Calculated properties

6H-SiC (0001) contacted by ScGa by r²SCAN -> energy per unit interface area 1.38 J/m2
AlGaN₂ (10-10) contacted by WN by r²SCAN -> energy per unit interface area 0.53 J/m2